DFT results

At the r²SCAN + transition-state theory with r²SCAN vibrations level, TiSi (Pnma) (0.2 at.% excess Si) (remark: this method missed its lab check on diffusion in compounds; leaves out a mechanism that could be faster; a lower path may exist) shows an Ea of the net-transport (non-tracer) diffusivity of Ti along a at 300 °C of 3.51 eV, a log10 D_Ti (cm²/s) at 100 °C, ∥ a, net transport, not tracer of -51.3, a log10 D_Ti (cm²/s) at 300 °C, ∥ a, net transport, not tracer of -34.8, a log10 D_Ti (cm²/s) at 400 °C, ∥ a, net transport, not tracer of -30.2, an Arrhenius prefactor of the a-axis net-transport (non-tracer) diffusivity of Ti of 0.0001 cm²/s and an activation volume for net-transport (non-tracer) diffusion of Ti along the a axis of 1.37 atomic volumes.
At the r²SCAN + transition-state theory with r²SCAN vibrations level, TiSi2 (Fddd) (stoichiometric crystal, with a the shortest axis and c the longest) (remark: this method missed its lab check on diffusion in compounds; leaves out a mechanism that could be faster; a lower path may exist) shows an Ea of the net-transport (non-tracer) diffusivity of Ti along a at 300 °C of 4.84 eV, a log10 D_Ti (cm²/s) at 100 °C, ∥ a, net transport, not tracer of -64.8, a log10 D_Ti (cm²/s) at 300 °C, ∥ a, net transport, not tracer of -42.1, a log10 D_Ti (cm²/s) at 400 °C, ∥ a, net transport, not tracer of -35.8, an Arrhenius prefactor of the a-axis net-transport (non-tracer) diffusivity of Ti of 3 cm²/s and an activation volume for net-transport (non-tracer) diffusion of Ti along the a axis of 0.72 atomic volumes.